Calculated properties

[PBEsol] Au4Cr (I4/m), AFM, alternating (101) planes (remark: doubtful: it includes the strain energy of another functional's geometry): energy relative to the FM-initialized state = -10.99 meV per Cr atom
[r2SCAN] cubic spinel CdCr2O4, nonmagnetic calculation: energy relative to the FM-initialized state = 2441 meV per Cr atom